Sr₂RhZn (space group Amm2) by r2SCAN -> electron-phonon coupling constant λ 0.230, electronic MFP λe (T = 300 K) 9.923 nm
Sr₂La₂O₂S₃ (space group C2/m) by PBEsol -> ΘD (elastic) 284.2 K